Simulation summary

Within GGA-PBE, the (112̄0) CdZnTe₂ surface (R3m) (4.5 Å slab) is found to have an EA of 3.32 eV. the (010) Li₂LuBiS₄ surface (C2/m) (7.7 Å slab) was studied in GGA-PBEsol, where its EA equals 3.09 eV. The (110) surface of TlPbI3 (Cmcm) (13.1 Å film) was studied in r²SCAN, where its EA equals 3.49 eV. The (11-20) surface of Sn2CGe (P3m1) (3.9 Å film) was studied in LDA, where its EA equals 4.31 eV. A sheet of germanium carbide (GeC) (P6₃/mmc) (number of layers: 1) was studied in rev-vdW-DF2, where its EA equals 2.97 eV. A sheet of MoSeTe (P63mc) (1 layer) was studied in LDA (remark: doubtful), where its EA equals 3.63 eV. Within LDA, the (11-20) surface of In5P2As3 (R3m) (8.5 Å film) is found to have an EA of 4.12 eV. Within r²SCAN, the (100) surface of Ge5Si (Imm2) (6.1 Å film, hydrogen-capped) is found to have an EA of 3.27 eV. Measurements on Bi2Te3 (R-3m) find an electron affinity of 5.2 eV. A sheet of dibismuth tritelluride (Bi₂Te₃) (R3̄m) (3L) was studied in PBE+D3(BJ), where its EA equals 4.45 eV. Within optB88-vdW, the (112̄0) AuGaTe₂ surface (P3m1) (6.6 Å slab) is found to have an EA of 4.77 eV. the (010) SiGe₂N₄ surface (P2₁/m) (4.5 Å slab) was studied in GGA-PBEsol, where its EA equals 5.53 eV. A (100) film of Ga₂Al₃As₅ (around 8 Å thick, {110} surface in the parent cubic setting) was studied in r²SCAN, where its EA equals 4.02 eV. Within r2SCAN+rVV10, the (100) Mg₄ZnO₅ surface (C2/m) (17.2 Å slab) is found to have an EA of 3.86 eV. Within GGA-PBEsol, the (010) Te₂GeO₆ surface (P2₁/c) (10.3 Å slab) is found to have an EA of 4.27 eV. In experiments on the (110) surface of GaSb (F-43m), the electron affinity is 4.06 eV (single crystal, (110) face, photoelectric threshold minus gap). Within TPSS, the (110) surface of zinc-blende GaSb (F-43m) (8.8 Å film) is found to have an EA of 3.98 eV. Within LDA, a sheet of diantimony tritelluride (Sb₂Te₃) (R3̄m) (2L) is found to have an EA of 4.60 eV. In the lab, ZnTe (F-43m) shows an electron affinity of 3.5 eV (300 K). Within GGA-PBE, the (110) facet of zinc telluride (ZnTe) (8.7 Å slab) is found to have an EA of 3.47 eV. Experimentally, SiO2 (phase not stated) has an electron affinity of 0.9 eV. Within r2SCAN+D4, the (101) surface of alpha-cristobalite SiO2 (P41212) (8.0 Å film) is found to have an EA of 2.81 eV. Within GGA-PBEsol, the (101) SrBaH₄ surface (P4/mmm) (10.6 Å slab) is found to have an EA of 2.77 eV. Within GGA-PBE, a sheet of WMoSe₄ (Pmmn) (2L) is found to have an EA of 3.85 eV. A sheet of SnPt₂S₂Te₄ was studied in GGA-PBEsol, where its EA equals 4.26 eV. The (100) surface of HfPtGe2 (Pmn21) (3.8 Å film) was studied in GGA-PBEsol, where its EA equals 4.13 eV. A sheet of W₂Se₃Te (P2₁/m) (2L) was studied in HSE, where its EA equals 3.31 eV. Within LDA, a sheet of HfSSe (P3̄m1) (2L) (remark: doubtful) is found to have an EA of 5.33 eV.